| Crystal | Space group | Method | Reflectance at 450 nm [%] | Reflectance at 550 nm [%] | Reflectance at 633 nm [%] | Reflectance at 650 nm [%] |
|---|---|---|---|---|---|---|
| MnPtGa | P-6m2, #187 | r²SCAN | 47 | 49 | 49 | 49 |
| Sc2PdZn5 | Cmcm, #63 | r²SCAN | 50 | 58 | 62 | 64 |
| Co5Ni3 | I-4m2 | r²SCAN | 63 | 61 | 64 | 65 |
| ErPd3S4 | Pm-3n | r²SCAN | 38 | 39 | 42 | 41 |
| Y2Zn2Se | R-3m, #166 | r²SCAN | 34 | 38 | 49 | 51 |
| Pt2TiIn | Pmmn, #59 | r²SCAN | 50 | 48 | 51 | 52 |
| Ca3Pd2Ga7 | R-3m, #166 | r²SCAN | 51 | 60 | 64 | 66 |
| ZrNbTe3 | C2/m, #12 | r2SCAN+rVV10 | 44 | 44 | 44 | 44 |
| Zr2Cu2Al | Cmmm, #65 | r²SCAN | 51 | 54 | 55 | 56 |
| Sc3PdCu2Al3 | P-62m, #189 | r²SCAN | 54 | 55 | 56 | 56 |
| ScZr5Ru6 | Cmmm, #65 | r²SCAN | 47 | 48 | 55 | 55 |
| ScRh2IrB | P4/mmm, #123 | r²SCAN | 57 | 54 | 52 | 52 |
| SrY5S6 | C2/m, #12 | r²SCAN | 16 | 71 | 83 | 85 |
| PdAgAu2 | P4/mmm, #123 | r²SCAN | 53 | 58 | 64 | 65 |
| Mg3Ni4In | P4/mmm, #123 | r²SCAN | 40 | 47 | 58 | 59 |
| ScAl3 | P6_3/mmc, #194 | r²SCAN | 60 | 59 | 61 | 61 |
| Zr3Cu2 | P4/mmm, #123 | r²SCAN | 47 | 53 | 58 | 58 |
| Mg2Rh6C | Fm-3m, #225 | r²SCAN | 54 | 55 | 69 | 71 |
| CaAl5 | P6/mmm, #191 | r²SCAN | 75 | 72 | 71 | 72 |
| Sr2AuIn6 | P-3m1, #164 | r²SCAN | 57 | 64 | 66 | 67 |
| Hf4Ni2Al5 | P2/m | r²SCAN | 55 | 54 | 55 | 55 |
| PdPt7Bi2As2 | I4/mmm | r²SCAN | 58 | 63 | 65 | 65 |
| Mg5Ag6Zn | Immm, #71 | r²SCAN | 79 | 68 | 59 | 60 |
| Sr2PtCu3 | Pmm2, #25 | r²SCAN | 47 | 45 | 46 | 46 |
| Cu3GeSe2S2 | C2 | r²SCAN | 22 | 24 | 25 | 24 |
| ZrCoRuSn | F-43m, #216 | r²SCAN | 47 | 49 | 42 | 41 |
| TaNbFe4 | F-43m | r²SCAN | 57 | 59 | 61 | 61 |
| Au5Ga2Al2 | P-1, #2 | r²SCAN | 67 | 67 | 68 | 68 |
| HfNiPd2 | P4/mmm, #123 | r²SCAN | 61 | 63 | 63 | 62 |
| ScZr2TaC4 | P2/m, #10 | r²SCAN | 40 | 43 | 46 | 46 |
| Mg2InSn | P4/mmm, #123 | r²SCAN | 76 | 80 | 72 | 70 |
| CaCu2Zn2 | I4/mmm, #139 | r²SCAN | 70 | 84 | 86 | 85 |